Computed values

1. initially adsorbate-free Cu(111) slab with F added at an areal density of 9.1 nm⁻², recoil ejection of CuF from the surface, kick along the outward normal to the group CuF as a whole with ligands that it shared with its neighbours, which has 9 Cu-Cu, 1 Cu-F and 2 F-Cu bonds to the surface and whose Cu lies 1.33 Å below the highest atom, 0.66 nm² cell at 0 K, one trajectory after a recoil of 6.213 eV: r2SCAN molecular dynamics (remark: may be off, as the trajectory didn't conserve energy well) magnetisation integrated within the CuF group's atomic spheres at t = 138.24 fs 0.00 μ_B, magnetisation integrated within the CuF group's atomic spheres at t = 172.67 fs 0.00 μ_B